{"formula": "rutile TiO2", "sg": "P42/mnm", "case": "manganese-on-titanium substitution, charge +1, spin 2, about C1 symmetry, nucleus: O with 1 Mn at 1.96 Å and 2 Ti at 2.19 Å, 1.96 Å from the atom with the most spin", "xc": "PBEsol on HSE06 geometries", "remark": "a lower, rearranged state exists", "isotropic hyperfine interaction with the oxygen-17 nucleus [MHz]": -3.80, "electron–nuclear dipolar coupling constant T for ¹⁷O (A∥ = A_iso + 2T) [MHz]": -17.3, "oxygen-17 quadrupole coupling constant (QCC) [MHz]": -3.79, "Voronoi spin population of the atom [electrons]": 0.459}
{"formula": "monoclinic HfO2", "sg": "P21/c", "case": "complex of an yttrium-on-hafnium substitution and a tin-on-hafnium substitution, charge 0, spin 1/2, about C1 symmetry, nucleus: O with 3 Hf at 2.05 to 2.13 Å, 2.74 Å from the atom with the most spin", "xc": "PBEsol on HSE06 geometries", "isotropic hyperfine interaction with the oxygen-17 nucleus [MHz]": -2.37, "electron–nuclear dipolar coupling constant T for ¹⁷O (A∥ = A_iso + 2T) [MHz]": -6.26, "Voronoi spin population of the atom [electrons]": 0.039}
{"formula": "sinoite (Si2N2O)", "case": "complex of a phosphorus-on-silicon substitution and an aluminum-on-silicon substitution, charge -1, spin 1/2, about C1 symmetry, nucleus: O with 2 Si at 1.61 to 1.62 Å, 3.88 Å from the atom with the most spin", "xc": "PBEsol on HSE06 geometries", "remark": "this charge is never the stable one", "isotropic hyperfine interaction with the oxygen-17 nucleus [MHz]": -10.3, "electron–nuclear dipolar coupling constant T for ¹⁷O (A∥ = A_iso + 2T) [MHz]": -0.76, "oxygen-17 quadrupole coupling constant (QCC) [MHz]": -4.93, "Voronoi spin population of the atom [electrons]": 0.009}
{"formula": "baddeleyite (ZrO2)", "case": "gold-on-zirconium substitution, charge +2, spin 1/2, about C1 symmetry, nucleus: O with 4 Zr at 2.16 to 2.28 Å, 2.54 Å from the atom with the most spin", "xc": "PBEsol on HSE06 geometries", "isotropic hyperfine interaction with the oxygen-17 nucleus [MHz]": -5.07, "electron–nuclear dipolar coupling constant T for ¹⁷O (A∥ = A_iso + 2T) [MHz]": -6.53, "oxygen-17 quadrupole coupling constant (QCC) [MHz]": -0.51, "Voronoi spin population of the atom [electrons]": 0.039}
{"formula": "zinc oxide (ZnO)", "case": "palladium-on-zinc substitution, charge +1, spin 3/2, about C3v symmetry, nucleus: O with 4 Zn at 1.96 to 1.97 Å, 5.0 Å from the atom with the most spin, mean of 3 alike", "xc": "HSE06 hybrid DFT", "isotropic hyperfine interaction with the oxygen-17 nucleus [MHz]": -0.68, "electron–nuclear dipolar coupling constant T for ¹⁷O (A∥ = A_iso + 2T) [MHz]": -0.44, "oxygen-17 quadrupole coupling constant (QCC) [MHz]": -0.19, "quadrupole asymmetry parameter": 0.48, "Voronoi spin population of the atom [electrons]": 0.006, "p-projected spin magnetization within the atom's PAW sphere [electrons]": 0.006}
{"formula": "corundum (Al2O3)", "case": "complex of a gallium-on-aluminum substitution and a gallium-on-aluminum substitution, charge +1, spin 1/2, about C1 symmetry, nucleus: O with 2 Al at 1.86 to 1.91 Å and 1 Ga at 2.15 Å, with the most spin", "xc": "r²SCAN on HSE06 geometries", "remark": "in a test radical the isotropic part was over 25% off the all-electron value", "isotropic hyperfine interaction with the oxygen-17 nucleus [MHz]": -74.7, "electron–nuclear dipolar coupling constant T for ¹⁷O (A∥ = A_iso + 2T) [MHz]": -87.0}
{"formula": "ordered Hf0.5Zr0.5O2", "sg": "Pc", "case": "platinum-on-hafnium substitution, polar orthorhombic phase, Hf and Zr in alternate (001) planes, charge -1, spin 1/2, about C1 symmetry, nucleus: O with 1 Pt at 2.07 Å, 1 Hf at 2.17 Å and 2 Zr at 2.18 to 2.27 Å, 2.07 Å from the atom with the most spin", "xc": "HSE06 hybrid DFT", "isotropic hyperfine interaction with the oxygen-17 nucleus [MHz]": -11.6, "electron–nuclear dipolar coupling constant T for ¹⁷O (A∥ = A_iso + 2T) [MHz]": -3.13, "oxygen-17 quadrupole coupling constant (QCC) [MHz]": -4.08, "quadrupole asymmetry parameter": 0.19, "Voronoi spin population of the atom [electrons]": 0.013, "s-orbital spin population in the atom's PAW sphere [electrons]": 0.001}
{"formula": "monoclinic Ga2O3", "case": "complex of a tin-on-gallium substitution and a magnesium-on-gallium substitution, charge +1, spin 1/2, on the Ga site with 6 O at a mean 2.00 Å and the Ga site with 6 O at a mean 2.00 Å, about C1 symmetry, nucleus: O with 2 Ga at 1.81 to 1.82 Å and 1 Mg at 1.98 Å, 2.89 Å from the atom with the most spin", "xc": "r²SCAN on HSE06 geometries", "remark": "in a test radical the isotropic part was over 25% off the all-electron value", "isotropic hyperfine interaction with the oxygen-17 nucleus [MHz]": -8.79, "electron–nuclear dipolar coupling constant T for ¹⁷O (A∥ = A_iso + 2T) [MHz]": -9.88}